DFT results

Calculations on interstitial B in Ta2AlC in P63/mmc (most stable site, B takes a site of C and pushes that atom out, B next to 6 Ta, host C displaced off the lattice sites, B taken from B2H6 with release of H2) with r²SCAN (remark: not checked against measurements; the lowest interstitial has a host atom off its site, which may take a high barrier to reach; in the undisturbed crystal it would dissolve less, bind to vacancies more strongly and perhaps move faster) yield a solution energy (without zero-point energy) of 1.06 eV and a solution energy (with zero-point energy) of 0.75 eV.
Calculations on Re on Al's site in NbAl3 in I4/mmm (the lowest of the inequivalent sites, rich limits set by the pure elements or spontaneous vacancies, ignoring other compounds) with optB86b-vdW on r2SCAN geometries (remark: not checked against measurements) yield a solution energy (Nb-rich, Re from bulk Re) of 1.53 eV and a solution energy (Al-rich, Re from bulk Re) of 2.09 eV.